First-principles data

r2SCAN gives MgZnGe [Pnma] an average Bader volume per Mg atom of 6.7 Å³, an average Bader volume per Zn atom of 16.3 Å³ and an average Bader volume per Ge atom of 29.9 Å³. r2SCAN predicts that Rb4H4Te2O10·10H2O [P-1] has a bulk modulus B of 29 GPa. r2SCAN predicts that Ti6AlBi2 [P-62m] has an optical absorption per unit volume of a small spherical particle in water between 400 and 700 nm of 15 μm²/μm³ and an optical absorption per unit volume of a small spherical particle in water between 700 and 1350 nm of 4.4 μm²/μm³. r2SCAN gives MnWN2 [Pbcm] an absolute local spin moment on Mn including SOC of 3.86 Bohr magnetons. r2SCAN gives Fe2Pt3Cu [P4/mmm] a magnetisation μ0M of 1.04 T and a spin polarization of the density of states at the Fermi level of -50 %. r2SCAN predicts that Rh2Ir3Cu [C2/c] has an ε1 at 633 nm of -30 and an imaginary permittivity ε″ at 633 nm of 34. r2SCAN predicts that Hf2NbBi [P4/mmm] has a density of states at the Fermi level of 0.58 per eV per atom. r2SCAN gives Fe2TaSn [Fm-3m] (remark: metallic, and in good metals electrons carry most of the heat) a bulk-to-shear modulus ratio of 1.70, a vl of 5.07 km/s, a transverse acoustic velocity of 2.91 km/s, a mean acoustic wave velocity of 3.23 km/s, a θD of 393 K and a minimum phonon thermal conductivity of 1.0 W/mK.